compound & system & method & remark & result \\
\hline
β-Si$_3$N$_4$(10$\bar{1}$0) with NH$_2$ and NH coverages of 4.5 and 4.5 nm⁻² & etch step (*N)SiF3 + HF(g) → *NH + SiF4(g) (HF breaking the last Si-N back bond, with a neighbouring group of the surface as the proton's relay; once the site has reacted with 2 HF; the site also has a dative bond to *NH2), simulation cell of 1.32 nm² & transition-state theory on r2SCAN+rVV10 & this method missed its lab check on barriers & log₁₀ of the barrier-crossing rate (s⁻¹ per free site) from the gas phase at 250 °C and 1 Torr -0.4; log₁₀ of the barrier-crossing rate (s⁻¹ per free site) from the gas phase at 600 °C and 1 Torr 2.0; common logarithm of the rate coefficient in s⁻¹ for crossing the barrier from the adsorbed state at 25 °C -8.5; common logarithm of the rate coefficient in s⁻¹ for crossing the barrier from the adsorbed state at 250 °C 1.9; common logarithm of the rate coefficient in s⁻¹ for crossing the barrier from the adsorbed state at 600 °C 7.4 \\
amorphous SiO2 with 1.4 free OH per nm² & ligand transfer O* + POCl3 → O-POCl2* + Cl*, which hands Cl to a top Si atom (originally bonded to 4 O), 1.45 nm² cell & transition-state theory on RPBE//r2SCAN+rVV10 & not checked against measurements; a lower path may exist; one patch of a glass that a learned potential made; the site is in a strained three-membered ring; the surface is metastable, as it has a lower form & log10 r (r in s⁻¹ per free site) from the gas phase at 1 Torr, 150 °C -29.0; log10 r (r in s⁻¹ per free site) from the gas phase at 1 Torr, 250 °C -23.5; log10 r (r in s⁻¹ per free site) from the gas phase at 1 Torr, 350 °C -19.7 \\